First-principles data

DD-PBE0 on HSE06 geometries gives a Ni dopant on a Mg site (NiMg) in magnesium monoxide (MgO) (charge -1, spin 1/2, about D2h symmetry, nucleus: Mg with 6 O at 2.05 to 2.11 Å, 4.2 Å from the atom with the most spin, mean of 2 alike) a ²⁵Mg nuclear quadrupole coupling constant of -2.03 MHz and a net spin within the atom's Voronoi cell of 0.002 electrons.
HSE06-D3(BJ)//r2SCAN+rVV10 predicts that the reaction Sc(CH3COO)3* → Sc vacancy + Sc(CH3COO)3(g) at a top Sc atom (originally bonded to 5 F) on fivefold site of ScF$_3$(100) (1.62 nm² supercell) (remark: not checked against measurements; a state may be metastable; includes a rearrangement of the surface; the vacancy's form may be peculiar to r2SCAN+rVV10) has an E$_{des}$ of the etch product of 5.90 eV.
r2SCAN + transition-state theory with a kT/h prefactor predicts that a regular N atom near the interface of Si3N4 on Si(001) (0.1 Å into the Si from interface 1, total charge +1, reaction: H in a bond of the channel → H on the interface's N) (remark: one path at one site in one model; not checked against measurements) has a decadic logarithm of the forward rate constant in 1/s, corrected for zero-point energy, at 125 °C of -0.3 and a decadic logarithm of the forward rate constant in 1/s, corrected for zero-point energy, at 400 °C of 5.4.
DFT (r2SCAN) predicts that Tl substituting for Au at the Σ9 (221)[1$\bar{1}$0] symmetric tilt grain boundary in fcc Au (boundary area 0.51 nm² per thallium atom, laterally clamped tension normal to the boundary at 0 K, bicrystal with 76 sites, least width 5.8 Å, boundary spacing 13 Å, clean bicrystal length as gauge length, tension counted positive) has a σ$_n$ at ε = 0% of -0.8 GPa, a σ$_n$ at ε = 3% of 3.4 GPa and a σ$_n$ at ε = 6% of 6.0 GPa.
DFT (r2SCAN) gives a Sb dopant on an Al site (SbAl) in titanium trialuminide (TiAl$_3$) (I4/mmm) (lowest-energy inequivalent site, rich limits bounded by the elemental phases or spontaneous vacancy formation, competing compounds not considered) (remark: not checked against measurements) a solution energy of Sb under Ti-rich conditions, relative to bulk Sb of -0.26 eV and a solution energy of Sb under Al-rich conditions, relative to bulk Sb of 0.32 eV.
transition-state theory on HSE06-D3(BJ)//r2SCAN+rVV10 gives the etch step (*O)2SiF2 + HF(g) + HF(g) → (*O)SiF3 + *OH + HF(g) (HF breaking the Si-O back bond, with a second HF as the proton's relay; once the site has reacted with 1 HF) on α-quartz SiO$_2$(10$\bar{1}$0) with 7.6 vicinal silanols per 100 Å² (cell area 1.31 nm²) (remark: r2SCAN+rVV10 missed its lab check on barriers; a higher saddle may lie on the way) a log10 of the rate constant in s⁻¹ for reaction from the adsorbed state at 25 °C of -20.4, a log10 of the rate constant in s⁻¹ for reaction from the adsorbed state at 250 °C of -7.1 and a log10 of the rate constant in s⁻¹ for reaction from the adsorbed state at 600 °C of 0.0.
r2SCAN on HSE06 geometries gives a pair made of a Ti dopant on a Ga site and a Li dopant on a Ga site (TiGa–LiGa) in monoclinic gallium sesquioxide (charge +2, spin 3/2, on the Ga site with 4 O at a mean 1.84 Å and the Ga site with 6 O at a mean 2.00 Å, about Cs symmetry, nucleus: Ti with 6 O at 1.88 to 2.13 Å, part of the defect, 3.65 Å from the atom with the most spin) (remark: the ground state is unsure) a net spin within the atom's Voronoi cell of -0.002 electrons.
harmonic transition-state theory on RPBE//rev-vdW-DF2 predicts that the reaction MoCp2* + O* → Mo(Cp)* + cyclo[CH(O)CHCHCHCH]* on Mo(321) (remark: an adsorbate's ring lies on the surface, and has nearly left its metal; the barrier may be far too high, as the path may not begin at the reactant's lowest pose; only an estimate, as no saddle converged) has a 200 °C forward rate constant per site at unit coverages, log10(k/s⁻¹) of -15.9, a 300 °C forward rate constant per site at unit coverages, log10(k/s⁻¹) of -10.7 and a 400 °C forward rate constant per site at unit coverages, log10(k/s⁻¹) of -7.0.
DD-PBE0 gives H interstitial in an amorphous Sn-Zn mixed oxide (Sn:Zn = 1:1 by moles of metal) (realization no. 2 of the 155-atom cell) (remark: a learned potential made the glass; not checked against measurements; corrected for the glass's own relaxation) an E$_c$ − E(+1/-1) between the ground-state sites of the two charge states (q = -1: hydride only) of -0.58 eV.
hybrid DFT (HSE06) gives a pair made of a Zr dopant on a Hf site and a Ta dopant on a Hf site (ZrHf–TaHf) in ferroelectric orthorhombic hafnium(IV) oxide (charge 0, spin 1/2, about C1 symmetry, nucleus: Hf with 7 O at 2.04 to 2.24 Å, 3.5 Å from the atom with the most spin) (remark: the electron may be partly the host's own) a net spin within the atom's Voronoi cell of 0.003 electrons and a d-orbital spin population in the atom's PAW sphere of 0.002 electrons.
HSE06-D3(BJ)//r2SCAN+rVV10 gives a neutral Si atom on C's site in H-covered diamond(001)-2×1 (1.01 nm² cell) (remark: r2SCAN+rVV10 missed its lab check) a ΔE(9→top), negative when favorable of -2.94 eV, a ΔE$_{seg}$ (L9 → L2), <0 favourable of -1.94 eV, an E$_{seg}$(9→3), inter-row site, negative = favourable of -1.85 eV, an energy of the atom in the third layer under a dimer row relative to the ninth layer of 0.31 eV, a fourth-layer segregation energy between the dimer rows, referenced to the ninth layer, negative if favourable of -1.07 eV and an E$_{seg}$(9→4), site below a dimer row, negative = favourable of 0.84 eV.
CCSD(T)//ωB97X-D3(BJ) predicts that the gas-phase dissociative electron attachment e⁻ + Mg(OH)(Me-amd) → Mg(Me-amd) + OH⁻ (Me-amd: N,N'-dimethylacetamidinato) (remark: not checked against measurements) has a minimum energy thermochemically required for the reaction at 0 K of 3.20 eV.
HSE06 ΔSCF on r2SCAN+rVV10 geometries predicts that a surface N atom (bonded to 2 H and Si, and to Si of the adsorbate; level with the adsorbate-free surface's top heavy atom) beside intact adsorbed SiCl4 on silicon (100) surface (2×1) whose dimers each carry one hydrogen atom and one NH$_2$ group, with all the groups on the same side of the row (θ = 0.85 nm⁻²) (remark: its lab check passed, but had no case like this) has a N 1s core-level binding energy (CLBE, from the surface's pre-adsorption vacuum level, aligned to one measured peak) of 403.85 eV.
HSE06 ΔSCF on r2SCAN+rVV10 geometries gives a C atom (bonded to 3 H and Si, and to Al of the surface) of intact adsorbed SiMe3(NMe2) on AlN(0001) surface with three F atoms per four surface Al atoms (θ = 1.00 nm⁻²) (remark: not checked against measurements; the slab has an unscreened polarization field; a bond of the surface opens) a C 1s core-level shift relative to C bonded to 3 H and one Si in gas-phase SiMe3(NMe2) of 0.72 eV.
DFT (r2SCAN) gives gallium(III) antimonide (GaSb) (F$\bar{4}$3m) (under hydrostatic tension) (remark: not checked against measurements) a theoretical strength in hydrostatic tension at the first true-stress peak of 8.02 GPa, an average linear strain (engineering) at peak stress of 14 % and an ideal strength normalized by the triaxial modulus 3B of 0.051.
DFT (r2SCAN) predicts that Gd-substituted polar orthorhombic Hf$_{0.25}$Zr$_{0.75}$O$_2$ with Gd on 6.25% of cation sites and 1.56% of the O sites vacant to compensate it (relaxed lattice parameters and positions (zero stress), one Zr$_{23}$Hf$_7$Gd$_2$O$_{63}$ SQS, no configurational averaging) (remark: not checked against measurements) has a unit-cell parameter a of 5.294 Å, a unit-cell dimension along the b axis of 5.081 Å and a c-axis length of 5.120 Å.
hybrid DFT (HSE06) gives vanadium (V, which isn't a vacancy) on Ge's site in diamond-cubic Ge (Fd-3m) (at the measured lattice, charge -1, spin 1, about Td symmetry, nucleus: Ge with 4 Ge at 2.44 to 2.45 Å, 6.19 Å from the atom with the most spin, mean of 12 alike) (remark: the isotropic part lacks core polarization) a smallest-magnitude principal value of the ⁷³Ge hyperfine tensor of 1.28 MHz, a germanium-73 hyperfine tensor eigenvalue with the middle absolute value of 1.32 MHz and a largest-magnitude principal value of the ⁷³Ge hyperfine tensor of 1.66 MHz.
HSE06 ΔSCF on r2SCAN geometries predicts that a pair made of a Zn dopant on a Ga site and a Sn dopant on an In site (ZnGa–SnIn) in CuAu-type InGaAs$_2$ (In and Ga in alternate (001) planes (the real alloy is mostly random), charge 0, atom: Zn with 4 As at 2.46 to 2.51 Å, part of the defect) (remark: such values missed their lab check, which had only other elements; one k-point can split like atoms by about 0.3 eV) has a Zn 2p binding energy minus that of zinc substituting for gallium in charge state -1 of 0.26 eV.
r2SCAN on PBEsol geometries predicts that a random distribution of Ti on the Ru sublattice of elemental ruthenium (Ru) (P6$_3$/mmc) (12.0 defects per 100 lattice sites) has a DOS at E$_F$ of 0.82 states/(eV atom).
PBEsol on HSE06 geometries gives a pair made of an In vacancy and a N dopant on a P site (VIn–NP) in indium monophosphide (InP) (charge -2, spin 1/2, about Cs symmetry, nucleus: N with 3 In at 2.11 to 2.12 Å, part of the defect, 4.65 Å from the atom with the most spin) an isotropic hyperfine parameter A$_{iso}$ of ¹⁴N of 0.71 MHz, a ¹⁴N anisotropic hyperfine constant b (A∥ = a + 2b) of 1.02 MHz, a ¹⁴N nuclear quadrupole coupling constant of -3.23 MHz and a net spin within the atom's Voronoi cell of 0.023 electrons.
hybrid DFT (HSE06) predicts that F on O's site next to a vacancy of O in theta-Al2O3 (C2/m) (charge 0, spin 1/2, on the O site with 3 Al at a mean 1.83 Å and the O site with 3 Al at a mean 1.79 Å, about C1 symmetry, nucleus: Al with 2 O at 1.82 to 1.85 Å and 1 Al at 2.46 Å, with the most spin) has a ²⁷Al quadrupolar coupling constant of 21.8 MHz, a quadrupole asymmetry parameter of 0.78, a net spin within the atom's Voronoi cell of 0.268 electrons, a s-projected spin magnetization within the atom's PAW sphere of 0.003 electrons, a site-projected net spin of p character (PAW sphere) of 0.080 electrons and a d-orbital spin population in the atom's PAW sphere of 0.023 electrons.
DFT (r2SCAN) predicts that a Ga atom (neighbours O at 1.82, 1.84, 1.96, 2.07 and 2.26 Å; nearest metal Zn at 2.97 Å; 2.34 Å from the defect) at interstitial H (charge +1; as a hydroxyl; nearest metals Ga at 2.3 Å, Zn at 2.4 Å, Zn at 2.4 Å, Ga at 2.7 Å and Ga at 3.0 Å) in amorphous In-Ga-Zn-O (In:Ga:Zn = 1:4:1) (remark: such values missed their lab check; a learned potential made the glass) has a ⁷¹Ga quadrupole coupling C_Q (eQV_zz/h) of -38.1 MHz and a η (EFG) of 0.09.
HSE06 on r2SCAN geometries gives an O atom (bonded to 1 Ga and 2 Zn at 1.80 to 1.95 Å) in amorphous gallium-zinc oxide (5:1 Ga:Zn) (pristine structure from quench run 5) (remark: such values missed their lab check; a learned potential made the glass) a ¹⁷O QCC (C_Q) of 5.51 MHz.
DFT (r2SCAN) predicts that an O atom (bonded to 1 In and 2 Ga at 1.94 to 2.04 Å) in amorphous indium-gallium oxide (1:1 In:Ga) (pristine structure from quench run 7) (remark: such values missed their lab check; a learned potential made the glass) has a ¹⁷O QCC (C_Q) of 5.71 MHz and a η (EFG) of 0.58.
DFT (r2SCAN) predicts that InSb (F-43m) at a substitutional Zn doping level of 2.3×10²⁰ cm⁻³ (In-site dopant fraction x = 1.56%) (ordered doping with neutral centers, lattice parameters constrained to undoped r2SCAN+rVV10 values, excluding spin-orbit coupling) (remark: the same calculation in HSE06 missed its lab check) has a Burstein–Moss shift ΔE$_{BM}$ (undoped host, rigid bands, same hole concentration) of 0.257 eV, an optical effective mass of the undoped host at the same hole concentration in the rigid-band approximation of 0.364 m₀ and an unscreened ħω_p (undoped host, rigid bands, same hole concentration) of 0.924 eV.
optB88-vdW//rev-vdW-DF2 gives the reaction C6H6* → cyclo[CCHCHCHCHCH]* + H* on Pt(111) (remark: not checked against measurements) a ΔE$_{rxn}$ (species adsorbed separately) of 1.01 eV.
RPBE//rev-vdW-DF2 gives the reaction Rh(cyclo[CH2CH2CHCHCH2CHCHCH])(acac)* → Rh(acac)* + cyclo[CH2CH2CHCHCH2CHCHCH]* on Rh(100) (acac: acetylacetonate) (remark: only an estimate, as no saddle converged) an activation barrier relative to the adsorbed reactant of 1.25 eV.
DFT (r2SCAN) predicts that an ordered alloy with rhodium at a site fraction x = 1/16 on the copper sublattice of copper (Cu) (Fm$\bar{3}$m) (Cu$_{15}$Rh (neutral, Im-3m), loaded in tension along [110] with the transverse and shear stresses relaxed) has a bond length d of the most stretched Cu–Cu pair at a tensile strain of 0% of 2.516 Å, a bond length d of the most stretched Cu–Cu pair at a tensile strain of 1% of 2.547 Å, a bond length d of the most stretched Cu–Cu pair at a tensile strain of 2.5% of 2.594 Å, a bond length d of the most stretched Cu–Cu pair at a tensile strain of 5% of 2.674 Å, a bond length d of the most stretched Cu–Cu pair at a tensile strain of 6.2% of 2.714 Å and a bond length d of the most stretched Cu–Cu pair at a tensile strain of 7.5% of 2.754 Å.
r2SCAN+rVV10//rev-vdW-DF2 predicts that solid Ga(py)I3 (molecular solid, P$\bar{1}$, 2 f.u. per primitive cell) (remark: the same calculation in rev-vdW-DF2 missed its lab check on differences between like compounds; melting and decomposition are ignored; a very soft mode may overstate the entropy and pressure) has a log₁₀(P$_{sat}$/Pa) at 125 °C of 0.8.
rev-vdW-DF2 predicts that Ir(Me-amd)(CO)2 adsorbed on Ir(111) precovered with 15.5 Zn per nm² (1.61 nm² cell, Me-amd: N,N'-dimethylacetamidinate) (remark: this method missed its lab check on clean surfaces) has an adsorption energy ΔE$_{ads}$ (exothermic negative) of -1.31 eV and a change in adsorption energy relative to the clean surface (positive = weaker binding) of 2.08 eV.
optB88-vdW//rev-vdW-DF2 predicts that the reaction of adsorbed MoCl$_5$ with adsorbed SiCl$_3$ to adsorbed MoCl$_4$ and adsorbed SiCl$_4$ on Si-terminated hexagonal MoSi$_2$(10$\bar{1}$1) (remark: this method puts whole depositions too far uphill; the surface itself rearranges) has a ΔE$_{rxn}$ (species adsorbed separately) of 0.20 eV.
DD-PBE0 on HSE06 geometries predicts that a Ni dopant on a Zr site (NiZr) in monoclinic zirconium(IV) oxide (charge +2, spin 1, about C1 symmetry, nucleus: O with 1 Ni at 1.92 Å and 2 Zr at 2.38 to 2.55 Å, with the most spin) (remark: a lower, rearranged state exists) has a ¹⁷O hyperfine coupling (A$_{xx}$ + A$_{yy}$ + A$_{zz}$)/3 of -29.0 MHz, an axial component of the ¹⁷O hyperfine tensor, (A∥ − A$_{iso}$)/2 of -63.4 MHz, a ¹⁷O quadrupole coupling constant of -12.5 MHz and a net spin within the atom's Voronoi cell of 0.946 electrons.